{"formula": "Ti2RuO6", "sg": "Pmn2_1, orthorhombic", "xc": "r²SCAN", "theoretical density [g/cm3]": 5.17, "E_hull (compound itself excluded from the hull) [meV atom⁻¹]": 21, "E_coh per atom [eV atom⁻¹]": 6.23, "density of states at the Fermi level [per eV per atom]": 0.16}
{"formula": "Na2MnN2", "sg": "Ibam, orthorhombic", "xc": "r²SCAN", "theoretical density [g/cm3]": 3.30, "E_hull (compound itself excluded from the hull) [meV atom⁻¹]": -29, "E_coh per atom [eV atom⁻¹]": 3.37}
{"formula": "La2Fe2GaGe2Si", "sg": "P1, triclinic", "xc": "r²SCAN", "theoretical density [g/cm3]": 6.63, "E_hull (compound itself excluded from the hull) [meV atom⁻¹]": 58, "E_coh per atom [eV atom⁻¹]": 4.65, "density of states at the Fermi level [per eV per atom]": 0.36}
{"formula": "Y4As2Se3", "sg": "C2, monoclinic", "xc": "r2SCAN+rVV10", "theoretical density [g/cm3]": 5.13, "E_hull (compound itself excluded from the hull) [meV atom⁻¹]": 4, "E_coh per atom [eV atom⁻¹]": 5.54, "density of states at the Fermi level [per eV per atom]": 0.03}
{"formula": "NdPd3H4", "sg": "P2_12_12, orthorhombic", "xc": "r2SCAN+rVV10", "theoretical density [g/cm3]": 8.98, "E_hull (compound itself excluded from the hull) [meV atom⁻¹]": 10, "density of states at the Fermi level [per eV per atom]": 0.03}
{"formula": "Y2MnNi", "sg": "I4_1md, tetragonal", "xc": "r²SCAN", "theoretical density [g/cm3]": 5.41, "E_hull (compound itself excluded from the hull) [meV atom⁻¹]": 66, "E_coh per atom [eV atom⁻¹]": 4.19, "density of states at the Fermi level [per eV per atom]": 0.88}
{"formula": "Ni3NbO6", "sg": "Pna2_1, orthorhombic", "xc": "r2SCAN+U", "theoretical density [g/cm3]": 5.73, "E_hull (compound itself excluded from the hull) [meV atom⁻¹]": 45}
{"formula": "Li2MgSiTe4", "sg": "C2/m, monoclinic", "xc": "r2SCAN+rVV10", "theoretical density [g/cm3]": 4.15, "E_coh per atom [eV atom⁻¹]": 3.08}
{"formula": "Na2FeIrO6", "sg": "R3, rhombohedral", "xc": "r2SCAN+U", "theoretical density [g/cm3]": 5.29, "E_hull (compound itself excluded from the hull) [meV atom⁻¹]": 46}
{"formula": "ZrNbMoN5", "sg": "P21/c", "xc": "r²SCAN", "theoretical density [g/cm3]": 5.45}
{"formula": "K4LiSn2N3", "sg": "P1, triclinic", "xc": "r²SCAN", "theoretical density [g/cm3]": 2.43}
{"formula": "ScBe2CN", "sg": "P3m1", "xc": "r²SCAN", "theoretical density [g/cm3]": 3.41, "E_coh per atom [eV atom⁻¹]": 5.76}
{"formula": "Fe2Ir3B", "sg": "P6_3/mmc, hexagonal", "xc": "r²SCAN", "theoretical density [g/cm3]": 15.55, "E_hull (compound itself excluded from the hull) [meV atom⁻¹]": 59, "E_coh per atom [eV atom⁻¹]": 6.31, "density of states at the Fermi level [per eV per atom]": 0.48}
{"formula": "In2Sn3Si2", "sg": "P-1, triclinic", "xc": "r²SCAN", "theoretical density [g/cm3]": 5.50, "E_hull (compound itself excluded from the hull) [meV atom⁻¹]": 79, "E_coh per atom [eV atom⁻¹]": 3.34, "density of states at the Fermi level [per eV per atom]": 0.09}
{"formula": "K3Mg2Mn4Zn6P9", "sg": "Cm", "xc": "r²SCAN", "theoretical density [g/cm3]": 3.56, "E_coh per atom [eV atom⁻¹]": 2.96}
{"formula": "Y2ZrN2S2", "sg": "Pnma, orthorhombic", "xc": "r2SCAN+rVV10", "theoretical density [g/cm3]": 4.68, "E_hull (compound itself excluded from the hull) [meV atom⁻¹]": 15, "E_coh per atom [eV atom⁻¹]": 6.52}
{"formula": "PbZr2O2", "sg": "I4/mmm", "xc": "PBEsol", "theoretical density [g/cm3]": 8.78, "E_hull (compound itself excluded from the hull) [meV atom⁻¹]": 93, "density of states at the Fermi level [per eV per atom]": 0.53}
{"formula": "CaV4CoInSi", "sg": "I4/mmm, tetragonal", "xc": "r²SCAN", "theoretical density [g/cm3]": 5.44, "E_hull (compound itself excluded from the hull) [meV atom⁻¹]": 207, "E_coh per atom [eV atom⁻¹]": 4.30, "density of states at the Fermi level [per eV per atom]": 0.58}
{"formula": "Cu5TeS4", "sg": "P1, triclinic", "xc": "r²SCAN", "theoretical density [g/cm3]": 5.20, "E_hull (compound itself excluded from the hull) [meV atom⁻¹]": 12, "E_coh per atom [eV atom⁻¹]": 3.60, "density of states at the Fermi level [per eV per atom]": 0.64}
{"formula": "Nb3InBi", "sg": "R-3m", "xc": "r2SCAN+rVV10", "theoretical density [g/cm3]": 9.28, "E_hull (compound itself excluded from the hull) [meV atom⁻¹]": 177, "E_coh per atom [eV atom⁻¹]": 5.02, "density of states at the Fermi level [per eV per atom]": 0.81}
{"formula": "SrIn2WTe6", "sg": "P1, triclinic", "xc": "r²SCAN", "theoretical density [g/cm3]": 5.90, "E_hull (compound itself excluded from the hull) [meV atom⁻¹]": 78, "E_coh per atom [eV atom⁻¹]": 3.42, "density of states at the Fermi level [per eV per atom]": 0.03}
{"formula": "SrB2O3(OH)2", "sg": "P2_1, monoclinic", "case": "no spin", "xc": "r2SCAN+rVV10", "theoretical density [g/cm3]": 3.69, "E_coh per atom [eV atom⁻¹]": 5.72}
{"formula": "Hg2GeBi4", "sg": "P2_1/m, monoclinic", "xc": "r2SCAN+rVV10", "theoretical density [g/cm3]": 9.85, "E_hull (compound itself excluded from the hull) [meV atom⁻¹]": 45, "E_coh per atom [eV atom⁻¹]": 2.20, "density of states at the Fermi level [per eV per atom]": 0.19}
{"formula": "Mg3GePo4", "sg": "Pm-3m", "xc": "r²SCAN", "theoretical density [g/cm3]": 7.05, "E_hull (compound itself excluded from the hull) [meV atom⁻¹]": 94, "E_coh per atom [eV atom⁻¹]": 2.70, "density of states at the Fermi level [per eV per atom]": 0.01}